{"formula": "AgZn2Sn", "sg": "F-43m", "xc": "RPBE", "mean carrier speed at the Fermi energy [10⁵ m/s]": 10.88}
{"formula": "h-boron nitride", "sg": "P63/mmc", "case": "+1.6% axial strain along [11-20] at fixed cross-section", "xc": "rev-vdW-DF2", "lowest Γ-point phonon frequency excluding acoustic modes (imaginary reported as negative) [cm^-1]": 36.64}